First-principles data

crystal & case & functional & remark & energy relative to the preferred form with site symmetry -43m [eV] & mean nearest-neighbor distance of Si [Å] & shortest nearest-neighbor distance of Si [Å] & longest nearest-neighbor distance of Si [Å] & displacement of Si from the lattice site [Å] & magnetic moment per dopant [μB] \\
\hline
AlP (F-43m) with Si on 1.56% of the P sites (3.8×10²⁰ cm⁻³) & periodic array of neutral dopants, at the undoped r2SCAN lattice, a competing form, site symmetry 3m & r2SCAN & not checked against measurements & -0.02 & 2.443 & 2.407 & 2.551 & 0.09 & 1 \\